HSE06 gives a vacant Al site near the interface of SiO2 on both polar faces of Al0.25Ga0.75N (5.8 Å deep in Al0.25Ga0.75N, measured from interface 1 (metal-polar (0001) face of Al0.25Ga0.75N against SiO2), 4 N neighbours) (remark: one site in one model; not converged with the cell's size; an unsure charge correction; this method missed its lab check) an Et − Ev (-2/-3), Al0.25Ga0.75N of 2.29 eV, a trap depth below the Al0.25Ga0.75N conduction band edge, -2/-3 transition of 1.43 eV, an E(-2/-3) − EV, with EV of amorphous SiO2 of 3.18 eV and a CTL (-2/-3) depth below the a-SiO2 CBM of 4.29 eV. r2SCAN gives a •N≡Al2Ga dangling bond with an added F, near the interface of Si3N4 on polar-face Al0.25Ga0.75N (1.0 Å into the Al0.25Ga0.75N from its (000-1) nitrogen-face interface with Si3N4 (interface 2)) (remark: one site in one model; a lower structure may be missing; the passivant doesn't stay bonded at the defect; the defect moves or rebonds away from this site; a nearby site is lower; a lower state of another sort isn't counted; its depth differs with its charge; the same calculation in HSE06 missed its lab check) an Et − Ev (0/-1), Al0.25Ga0.75N of 0.54 eV.